When SnCs₂H₆ (Fm3̄m, #225) is calculated with r²SCAN+SOC, the formation enthalpy is -0.1 eV/atom.

When chalcopyrite-type CuPN₂ (uniaxially strained by +2.25% along [110], zero transverse strain) is calculated with SG4, the elastic strain energy is 4.981 meV atom⁻¹ and the uniaxial stress (+ tensile, − compressive) is 7.655 GPa.